Computed values

| crystal | symmetry | case | functional | remark | result |
|---|---|---|---|---|---|
| Mn2Fe3Pt3 | R3m | at 12 GPa | DFT-PBEsol | doubtful: the cells may be in different spin or electronic states, so their differences needn't come from the stated change | volumetric strain -10.22 % |
| tetragonal MgMnFe2N | #123 | - | LDA+SOC | - | net spin moment 0.64 μ_B/atom |
| rhombohedral AgTi4 | #166 | - | DFT-r2SCAN | - | D_calc 5.744 g cm⁻³; average nearest-neighbour interatomic distance 2.822 Å; unit-cell parameter a 2.916 Å; unit cell dimension c 35.27 Å; average distance from the Ti site to its 12 nearest neighbors 2.899 Å |
| LaNiO6Cl | P312 | - | DFT-HSE06 | not the ground state | calculated bandgap energy 3.45 eV |